Calculated properties

compound  space group  case  functional  remark  work function φ [eV]  experiment
Ba-Zn-In compound Ba4Zn2In  R-3m  (0001) surface plane, 9.3 Å thick film  DFT (PBEsol)  -  2.26  -
scandium hafnium germanide (ScHfGe4)  Amm2  (010) surface plane, 5.7 Å thick film  HSE06 hybrid DFT  doubtful: the cells may differ in a second way, such as a distortion that only some of them made, so their differences needn't come from the stated change  4.45  -
Y-Ni-Zn-Al compound Y3NiZn2Al3  P-62m  (10-10) surface plane, 6.0 Å thick film  optB86b-vdW  -  3.18  -
Ba-Sr-Mg-Pd compound BaSrMgPd  R3m  (11-20) surface plane, 6.9 Å thick film  r2SCAN+SOC  -  2.69  -
Fe2Ir  C2/m  (100) surface, 8.3 Å film  r2SCAN meta-GGA  -  4.36  -
Rh2Co3Ni  P3m1  (11-20) surface, 3.9 Å film  DFT (PBEsol)  -  4.62  -
yttrium tin carbide (Y2SnC)  R-3m  (11-20) surface plane, 5.4 Å thick film  DFT (PBEsol)  -  2.84  -
Sc-Zr-Zn compound ScZr2Zn6  -  (10-10)-oriented film, approximately 13 Å in thickness, {11-20}-oriented in the parent hexagonal frame, magnesium in place of the outermost zinc  DFT (PBEsol)  -  3.92  -
Sc-Zr-Ru compound Sc4ZrRu5  P4/mmm  (110) surface plane, 6.8 Å thick film  v2-sregTM  -  4.39  -
SrLaTeSe  R3m  (11-20) surface, 6.6 Å film  DFT (PBEsol)  -  2.69  -
Nb3B4  Immm  (100) surface, 4.7 Å film  r2SCAN meta-GGA  -  4.25  Nb3B4 (Immm): work function = 3.89 eV (298 K)
BaRh2GeP  I4mm  (100) surface plane, 4.0 Å thick film  vdW-DF3-opt1  -  4.31  -